compound & space group & case & functional & remark & result & observed \\
\hline
MgTa4Ir5 & P4/mmm & - & r2SCAN & - & states at Fermi level with spin-orbit coupling 0.76 per eV per atom; cohesive energy with spin-orbit coupling 6.99 eV/atom & - \\
RuSeS & Pmn2$_1$, orthorhombic & - & r2SCAN & - & field gradient Vzz (Ru) 4.71 ×10²¹ V/m²; field gradient's asymmetry (Ru) 0.90; quadrupole coupling size (Ru) 52.4 MHz; highest NQR line (Ru) 14.1 MHz; field gradient Vzz (Se) 32.5 ×10²¹ V/m²; field gradient's asymmetry (Se) 0.23 & - \\
double perovskite NaSm$_2$IrO$_6$ & - & - & r2SCAN & - & distance to the next valence band of its spin 0.00 eV & - \\
KCr(PO$_4$)F & Pna2$_1$, orthorhombic & - & r2SCAN+U & - & bulk over shear modulus 1.52; longitudinal sound speed 7.15 km/s; transverse sound speed 4.23 km/s; mean sound speed 4.69 km/s; Debye temperature 589 K; minimum lattice thermal conductivity 1.5 W/(m K) & - \\
C7H4N4S & P21/c & - & r2SCAN + SOC & - & valence spin splitting 0.00 meV; valence spin splitting coefficient α 0.00 eV Å; conduction spin splitting 0.00 meV; conduction spin splitting coefficient α 0.00 eV Å & - \\
Mg$_4$ZnIn$_7$ & P$\bar{3}$m1, trigonal & - & r2SCAN & - & elastic constant (C11) 58.4 GPa; elastic constant (C12) 36.2 GPa; elastic constant (C13) 43.5 GPa; elastic constant (C33) 71.3 GPa; elastic constant (C44) 21.4 GPa; elastic constant (C14) -1.3 GPa & - \\
Eu$_2$Mo$_3$O$_{12}$ & C2/c, monoclinic & - & r2SCAN & - & elastic constant (C44) 29.8 GPa; elastic constant (C55) 31.8 GPa; elastic constant (C66) 33.4 GPa; elastic constant (C15) -8.7 GPa; elastic constant (C25) -3.8 GPa; elastic constant (C35) 10.8 GPa & - \\
Mg3TiPd4 & P4/mmm & - & r2SCAN & - & absorption of a small sphere in water (400 to 700 nm) 26 μm²/μm³; absorption of a small sphere in water (700 to 1350 nm) 5.0 μm²/μm³ & - \\
Na$_2$SnF$_6$ & P4$_2$/mnm, tetragonal & - & r2SCAN & - & electron effective mass 0.71 electron masses & - \\
Ca$_4$Bi$_6$O$_{13}$ & Amm2, orthorhombic & - & r2SCAN & - & field gradient Vzz (Ca) 1.85 ×10²¹ V/m²; field gradient's asymmetry (Ca) 0.15; quadrupole coupling size (Ca) 1.82 MHz; highest NQR line (Ca) 0.389 MHz & - \\
Bi$_3$AuS$_5$ & C2/m, monoclinic & - & HSE06 & - & theoretical least direct gap 0.45 eV; theoretical band gap with spin-orbit coupling 0.13 eV; theoretical least direct gap with spin-orbit coupling 0.13 eV & - \\
Mg$_4$AgAu$_2$ & R$\bar{3}$m, rhombohedral & - & r2SCAN & - & shear modulus 34.5 GPa; Young's modulus 89.1 GPa; Poisson ratio 0.29; density 7.39 g/cm³; hydrostatic bulk modulus 71.4 GPa; universal anisotropy index 0.12 & - \\
HfTi$_2$Bi & P4/mmm, tetragonal & - & r2SCAN & - & volume 20 Å³ per atom & - \\
Pm$_2$TbHoN$_4$ & P2/m, monoclinic & - & r2SCAN shifted to the HSE06 gap & 4f levels left out & theoretical onset above band gap 0.19 eV; onset of direct absorption at 10 per μm 1.00 eV; direct absorption at 589 nm 23 per μm; efficiency of an ideal solar cell 0.5 μm thick by direct absorption 19.5 % & - \\
CrSnF4 & C2/c & - & r2SCAN + SOC & - & magnetic anisotropy constant 0.73 MJ/m³; magnetic anisotropy energy 0.40 meV per magnetic atom; magnetic anisotropy field 3.4 T; magnetic hardness parameter 1.80; bound on the energy product 56 kJ/m³; spin magnetisation 0.53 T & - \\
tetragonal SrCrO3 & P4/mmm & - & HSE06 & - & sizes of the largest moments within atomic spheres (Cr) 1.67 μB & ordered moment 0.8 μB (tetragonal perovskite, for Cr, minority tetragonal phase) \\
Cu2SnTe4 & I-42m & - & r2SCAN+rVV10 & - & absorption of a small sphere in water (400 to 700 nm) 16 μm²/μm³; absorption of a small sphere in water (700 to 1350 nm) 17 μm²/μm³ & - \\
Y$_2$RuAg & P4/mmm, tetragonal & 99Ru nuclear gamma resonance (NGR) spectrum & r2SCAN & - & isomer shift against Ru metal (Ru) -0.08 mm/s; quadrupole coupling (Ru) -0.51 mm/s; field gradient Vzz (Ru) -6.59 ×10²¹ V/m²; field gradient's asymmetry (Ru) 0.00 & - \\
CsOsC3O3Cl3 & P21/c & - & r2SCAN & - & distance to the next valence band 0.00 eV & - \\
La$_2$Ir$_3$PdSn$_4$ & P$\bar{4}$m2, tetragonal & - & r2SCAN & - & states at Fermi level with spin-orbit coupling 0.67 per eV per atom & - \\
Sb7O5F11 & C2 & - & r2SCAN & - & electrons per atom (filled shells, Sb 5s) 1.6; band centre from the valence band top (filled shells, Sb 5s) -5.32 eV; electrons per atom (filled shells, Sb 5p) 1.3; band centre from the valence band top (filled shells, Sb 5p) -3.32 eV; electrons per atom (filled shells, O 2p) 5.0; band centre from the valence band top (filled shells, O 2p) -2.80 eV & - \\
RbZnNiCl$_6$ & C2, monoclinic & - & r2SCAN+U+rVV10 & - & formation energy -1.2 eV per atom & - \\
La$_2$MgPd$_4$Sn$_3$ & P$\bar{4}$m2, tetragonal & - & r2SCAN & - & mean Bader basin volume (La) 23.8 Å³; mean Bader basin volume (Mg) 7.1 Å³; mean Bader basin volume (Pd) 25.0 Å³; mean Bader basin volume (Sn) 23.4 Å³ & - \\
KLiZnH$_4$ & P6$_3$, hexagonal & - & r2SCAN & - & electron effective mass 1.10 electron masses & - \\